## LiDyZrS4 (lithium dysprosium zirconium sulfide) (space group Imma, #74)
HSE06 results
remark: 4f levels left out
theoretical bandgap: 2.01 eV

## Cs2LiAs (cesium lithium arsenide) (space group Cmcm, #63)
HSE06 results
theoretical bandgap: 1.54 eV

## WO2 (space group P42/mnm)
HSE06 results
theoretical bandgap: 0.00 eV

## Sr4Nb2O9 (space group C2/c)
r²SCAN results
theoretical bandgap: 3.51 eV

## CeNI (space group P4/nmm, #129)
HSE06 results
theoretical bandgap: 2.22 eV

## C6H11N3O3 (space group P21)
HSE06 results
theoretical bandgap: 6.21 eV

## Nd2NCl3 (space group Pbcn, #60)
HSE06 results
remark: 4f levels left out
theoretical bandgap: 4.45 eV

## Co2VSe4 (cobalt vanadium selenide) (space group Cm, #8)
HSE06 results
theoretical bandgap: 0.00 eV

## TlICl (space group I4/mmm)
HSE06 results
theoretical bandgap: 2.45 eV

## Rb2Ni2PuS4 (rubidium nickel plutonium sulfide) (space group C2/m, #12)
HSE06 results
theoretical bandgap: 0.00 eV

## BiInO4 (bismuth indium oxide) (space group Cmmm, #65)
GW (G0W0@HSE06) results
theoretical bandgap: 1.27 eV

## C8H11N7O5 (space group P-1, #2)
HSE06 results
theoretical bandgap: 3.43 eV